Computed values

## CHf6Sn(11-20) slab in R-3, rhombohedral, 12.7 Å thick
PET-OMAD-S (machine-learned potential) results
surface energy γ: 1.8 J/m^2

## marcasite-type cobalt diselenide(0 1 0) slab, 8.6 Å thick
PET-OMat-S (machine-learned potential) results
surface energy γ: 0.4 J/m^2